First-principles data

Within rev-vdW-DF2, an ordered monolayer of the phosphonic acid C12H11O3P (R-PO(OH)2 → RPO3H* + H*, R = biphenyl-4-yl, H* on a surface anion) on bare TiO$_2$(110) in the rutile structure (3.49 × 10¹⁴ molecules/cm², 2 per cell) (remark: this kind of calculation missed its lab check; sensitive to the slab's thickness; protons moved, so the layer isn't quite the equation's product) is found to have a SAM thickness (uncoated surface's top atom to molecules' top atom, H atoms excluded) of 8.8 Å.
Within rev-vdW-DF2, an ordered monolayer of C6H6O (R-OH → RO* + ½ H2, R = phenyl) on unmodified tungsten (110) (4.72 × 10¹⁴ molecules/cm², 2 per cell) (remark: this kind of calculation missed its lab check; a ring has leant over, and binds through its carbons) is found to have a SAM thickness (uncoated surface's top atom to molecules' top atom, H atoms excluded) of 4.3 Å.
Within rev-vdW-DF2, an ordered monolayer of the carboxylic acid C8H8O2 (R-COOH → RCOO* + ½ H2, R = benzyl) on bare NiAl(110) (3.46 molecules per nm², 2 per cell) (remark: this kind of calculation missed its lab check) is found to have a SAM thickness (uncoated surface's top atom to molecules' top atom, H atoms excluded) of 6.6 Å.
Within rev-vdW-DF2, an ordered monolayer of the carboxylic acid C3H6O2 (R-COOH → RCOO* + ½ H2, R = ethyl) on unmodified gold (111) (5.49 × 10¹⁴ molecules/cm², 2 per cell) (remark: this kind of calculation missed its lab check; without the herringbone reconstruction) is found to have a SAM thickness (uncoated surface's top atom to molecules' top atom, H atoms excluded) of 4.5 Å.
Within rev-vdW-DF2, an ordered monolayer of the thiol C6H6S (R-SH → RS* + H*, R = phenyl, H* on a surface anion) on bare SnO$_2$(110) in the rutile structure (2.33 × 10¹⁴ molecules/cm², 1 per cell) (remark: this kind of calculation missed its lab check; sensitive to the slab's thickness) is found to have a SAM thickness (uncoated surface's top atom to molecules' top atom, H atoms excluded) of 3.3 Å.
An ordered monolayer of the amine C8H19N (R-NH2 → RNH2*, R = octyl) on pristine (0001) surface of hexagonal La$_2$O$_3$ (4.99 × 10¹⁴ molecules/cm², 2 per cell) was studied in rev-vdW-DF2 (remark: this kind of calculation missed its lab check), where its SAM thickness (uncoated surface's top atom to molecules' top atom, H atoms excluded) equals 9.8 Å.
An ordered monolayer of the amine C8H19N (R-NH2 → RNH2*, R = octyl) on unmodified copper (110) (3.72 × 10¹⁴ molecules/cm², 1 per cell) was studied in rev-vdW-DF2 (remark: this kind of calculation missed its lab check), where its SAM thickness (uncoated surface's top atom to molecules' top atom, H atoms excluded) equals 8.7 Å.
Within rev-vdW-DF2, an ordered monolayer of the phosphonic acid C6H7O3P (R-PO(OH)2 → RPO3* + H2, R = phenyl) on unmodified iridium (111) (5.24 × 10¹⁴ molecules/cm², 2 per cell) (remark: this kind of calculation missed its lab check) is found to have a SAM thickness (uncoated surface's top atom to molecules' top atom, H atoms excluded) of 7.1 Å.
Within rev-vdW-DF2, an ordered monolayer of the thiol C12H10S (R-SH → RS* + ½ H2, R = biphenyl-4-yl) on bare (110)-oriented RuAl surface (3.19 × 10¹⁴ molecules/cm², 2 per cell) (remark: this kind of calculation missed its lab check; r2SCAN+rVV10's magnetism here may be an artefact; a ring has leant over, and binds through its carbons) is found to have a SAM thickness (uncoated surface's top atom to molecules' top atom, H atoms excluded) of 7.5 Å.
Within rev-vdW-DF2, an ordered monolayer of the thiol C4H10S (R-SH → RS* + ½ H2, R = butyl) on bare Nb(110) (4.34 molecules per nm², 1 per cell) (remark: this kind of calculation missed its lab check) is found to have a SAM thickness (uncoated surface's top atom to molecules' top atom, H atoms excluded) of 6.2 Å.
Within rev-vdW-DF2, an ordered monolayer of the carboxylic acid C13H26O2 (R-COOH → RCOO* + ½ H2, R = dodecyl) on unmodified nickel (111) (5.5 × 10¹⁴ molecules/cm², 2 per cell) (remark: this kind of calculation missed its lab check) is found to have a SAM thickness (uncoated surface's top atom to molecules' top atom, H atoms excluded) of 16.9 Å.
An ordered monolayer of the alcohol C8H18O (R-OH → RO* + H*, R = octyl, H* on a surface anion) on bare tetragonal SrTiO3(001), SrO-ended (4.95 × 10¹⁴ molecules/cm², 3 per cell) was studied in rev-vdW-DF2 (remark: this kind of calculation missed its lab check), where its SAM thickness (uncoated surface's top atom to molecules' top atom, H atoms excluded) equals 10.4 Å.